HSE06 gives an O vacancy with 2 N in place of 2 O beside it near the interface of amorphous HfO2 on amorphous SiO2 (0.3 Å into the amorphous HfO2 from interface 1) (remark: one site in one model; a metastable level; involves a charge at which two N have bonded as N2 or its anion; includes a wider rearrangement of the stack; its depth differs with its charge; this method missed its lab check) a transition level above valence band of amorphous HfO2 (+2/+1) of 1.32 eV.